compound & system & theory & remark & segregation energy from the same defect in bulk Al3Sc (negative if bound) [eV] \\
\hline
diffusion of the pair of substitutional Si and a vacancy on Al sites along the coincidence interface of Al3Sc(111) with O-terminated α-quartz SiO2(0001) & periodic interface cell with 3:4 surface cells, 30° between the lattices, SiO$_{2}$ strain 1.7% × 1.7% & DFT-r2SCAN & this method missed its lab check; an idealized interface; a lower structure may exist & -2.14 \\
diffusion of the pair of substitutional Zr and a vacancy on Al sites along the Σ3 (112)[1-10] symmetric tilt grain boundary in L12 Al3Sc & - & RPBE & not checked against measurements & -1.98 \\